Simulation summary

Calculations on F on O's site in BaAlNbO5 (C2/c) (site 8f at 0.2 0.43 0.9) with r2SCAN with HSE06 band edges (remark: further charges may be stable) yield a number of unpaired spins in charge state +1 of 0.00 and a number of unpaired spins in charge state 0 of 1. Calculations on Sb3ScSr3 (010) (P2_1/c) (terminated by Sb over Sr, a half-occupied layer of Sr, a half-occupied layer of Sr and ScSb2, from the bulk band edges) with hybrid DFT (HSE06) yield an electron affinity (EA) of 2.35 eV. With DFT (r2SCAN), we obtain for Pd7Se2 (100) (P2_1/c) (terminated by a half-occupied layer of Pd over Pd) an electron work function of 4.83 eV. With hybrid DFT (HSE06), we obtain for the Va_{Cl} defect in AgBiCl2S (Cmcm) (remark: further charges may be stable) an ε(+/−) − Ev of 1.77 eV and an Ec − ε(+/−) of 0.19 eV.